First-principles data

[PBEsol+DMFT] CoAs2O6(10-11) (P-31m, no. 162), 6.1 Å thick film (remark: not the ground state): largest lasting moment of a d shell in the paramagnet = 2.950 μB, largest instantaneous moment of a d shell = 2.962 μB